{"formula": "In (110) [I4/mmm]/YSi2 (10-11) [P6/mmm], coincidence cell 4", "xc": "r2SCAN+rVV10", "work of separation per unit area [J m⁻²]": 1.07, "shortest interatomic distance across the interface [Å]": 2.71, "Φ(In) − Φ(YSi2) [eV]": 0.00121}
{"formula": "NaCl (100) [Fm-3m]/AgCl (100) [Fm-3m] interface", "xc": "r2SCAN+rVV10 with HSE06 band edges", "valence band lineup (NaCl measured from AgCl) [eV]": -1.84, "conduction band lineup (NaCl measured from AgCl) [eV]": 2.48}
{"formula": "Nb on AlP(001)", "xc": "r2SCAN with HSE06 band edges", "remark": "this method failed a lab check: a barrier's change between two contacts on one III–V crystal; this method failed a lab check: a barrier's change between two nitrides or other such compounds on Si or Ge", "Schottky barrier to the conduction band [eV]": 0.430, "Schottky barrier to the valence band [eV]": 1.83}
{"formula": "Pm-3m HoMg(100) on P-43n Ag3PO4(100)", "xc": "r2SCAN+rVV10 with HSE06 band edges", "remark": "this method failed a lab check: a barrier's change between two metals on one substrate; 4f levels left out", "Schottky barrier to the conduction band [eV]": -0.0384, "Schottky barrier to the valence band [eV]": 1.81}
{"formula": "B4CaTa", "sg": "Pbam", "xc": "r²SCAN", "compression modulus [GPa]": 184}
{"formula": "GdOSbZn", "sg": "P4/nmm", "xc": "r²SCAN", "compression modulus [GPa]": 72}
{"formula": "NaN3 (01-12) [R-3m] with an Au (100) [Fm-3m] overlayer", "xc": "r2SCAN+rVV10 with HSE06 band edges", "remark": "this method failed a lab check: a barrier's change between two metals on one substrate", "Schottky barrier to the conduction band [eV]": 3.49, "Schottky barrier to the valence band [eV]": 1.74}
{"formula": "AuZn (110) [Pm-3m]/PrBr3 (10-10) [P6_3/m]", "xc": "r2SCAN+rVV10", "remark": "this method failed a lab check: work of separation", "work of separation per unit area [J m⁻²]": 0.329}